low-density amorphous InGaZnO4 (5.24 g/cm³), O atom (bonded to 1 In, 2 Ga and 1 Zn; 2.87 Å from the defect) at an O vacancy holding one H (charge +1; as H on metal; the missing O was bonded to 1 In and 2 Zn; nearest metals Zn at 1.8 Å, In at 2.2 Å, Zn at 2.9 Å, Ga at 3.1 Å and Ga at 3.2 Å) by r²SCAN (remark: not checked against measurements; a learned potential made the glass; without the cell's charged background, about 0.2 eV higher per unit of positive charge; with the core hole its sign may differ) → initial-state contribution to the O 1s binding energy shift from the average over O atoms in the defect-free film 0.91 eV, O 1s binding energy shift without final-state effects, relative to the same atom in the absence of the defect 0.04 eV